First-principles data

## trigonal In2AlAsSb2 in P3m1, No. 156
PBEsol results
theoretical density: 5.213 g/cc
mean nearest-neighbour distance: 2.680 Å
unit cell dimension a: 4.411 Å
cell length c: 10.87 Å
In-site bond length averaged over the 4 nearest neighbours: 2.752 Å

## triclinic InGaAl2Sb4 in P1, No. 1, P1-type order, 54% pairs of dissimilar atoms
r2SCAN results
theoretical density: 4.905 g/cc
mean nearest-neighbour distance: 2.683 Å
unit cell dimension a: 7.667 Å
b: 8.856 Å
cell length c: 8.859 Å

## hexagonal BeCe2As2Te in P-6m2, No. 187
PBEsol results
theoretical density: 5.100 g/cc
mean nearest-neighbour distance: 2.534 Å
unit cell dimension a: 4.476 Å
cell length c: 10.63 Å
Ce-site bond length averaged over the 3 nearest neighbours: 2.870 Å

## rhombohedral ScTiN2 in R-3m, No. 166
PBEsol results
theoretical density: 4.975 g/cc
mean nearest-neighbour distance: 2.141 Å

## Y2CdSe4 in P3m1, P3m1 order with 75% unlike pairs
PBEsol results
theoretical density: 4.434 g/cc
mean nearest-neighbour distance: 2.649 Å
unit cell dimension a: 4.745 Å
cell length c: 23.29 Å

## LiAgAuSn in F-43m
r2SCAN results
theoretical density: 9.931 g/cc
mean nearest-neighbour distance: 2.859 Å
unit cell dimension a: 6.603 Å
Ag-site bond length averaged over the 8 nearest neighbours: 2.859 Å

## Zn2SSe in I212121
PBEsol results
theoretical density: 4.835 g/cc
mean nearest-neighbour distance: 2.353 Å
unit cell dimension a: 5.498 Å
b: 5.498 Å
cell length c: 21.97 Å

## trigonal Ge3SSe2 in P-3m1, No. 164
PBEsol results
theoretical density: 5.466 g/cc
mean nearest-neighbour distance: 2.731 Å
unit cell dimension a: 3.883 Å
cell length c: 9.488 Å
Ge-site bond length averaged over the 6 nearest neighbours: 2.744 Å

## rhombohedral In2Al2NSb3 in R3m, No. 160
LDA results
theoretical density: 5.295 g/cc
mean nearest-neighbour distance: 2.441 Å
unit cell dimension a: 4.154 Å
cell length c: 41.73 Å
N-site bond length averaged over the 4 nearest neighbours: 2.279 Å

## orthorhombic Ta5TiC6 in Pmmm, No. 47
PBE results
theoretical density: 12.80 g/cc
mean nearest-neighbour distance: 2.220 Å
unit cell dimension a: 3.147 Å
b: 4.471 Å
cell length c: 9.445 Å
Ti-site bond length averaged over the 6 nearest neighbours: 2.216 Å

## HfCrAlC in P63mc
PBE results
theoretical density: 8.081 g/cc
mean nearest-neighbour distance: 2.243 Å
unit cell dimension a: 3.069 Å
cell length c: 13.58 Å
Hf-site bond length averaged over the 3 nearest neighbours: 2.245 Å

## tetragonal Sr2HfTiO6 in P4/mmm, No. 123
PBEsol results
remark: doubtful: the cells may differ in a second way, such as a distortion that only some of them made, so their differences needn't come from the stated change
theoretical density: 6.447 g/cc
mean nearest-neighbour distance: 2.137 Å

## orthorhombic HfO2 in Pbcn, No. 60
PBEsol results
theoretical density: 9.646 g/cc
mean nearest-neighbour distance: 2.032 Å
unit cell dimension a: 4.892 Å
b: 5.703 Å
cell length c: 5.195 Å
Hf-site bond length averaged over the 6 nearest neighbours: 2.085 Å
experiment: HfO2 (phase not stated): density 10.1 g/cm³

## monoclinic NaScBi2P2 in Pm, No. 6
PBE results
theoretical density: 5.901 g/cc
mean nearest-neighbour distance: 2.886 Å
unit cell dimension a: 3.887 Å
b: 3.688 Å
cell length c: 10.91 Å
β angle of the conventional unit cell: 99.63 °

## tetragonal CrF2 in P42/mnm, No. 136
PBE results
remark: not the ground state
theoretical density: 3.877 g/cc
mean nearest-neighbour distance: 1.979 Å
unit cell dimension a: 4.666 Å
cell length c: 3.540 Å
Cr-site bond length averaged over the 6 nearest neighbours: 2.132 Å
experiment: CrF2 (monoclinic, P21/c): density 3.79 g/cm³

## orthorhombic ZnIn2S4 in Aem2, No. 39
r2SCAN results
theoretical density: 4.158 g/cc
mean nearest-neighbour distance: 2.399 Å
unit cell dimension a: 7.770 Å
b: 7.787 Å
cell length c: 11.18 Å
experiment: ZnIn2S4 ((III)a layered polytype, R3m): density 4.38 g/cm³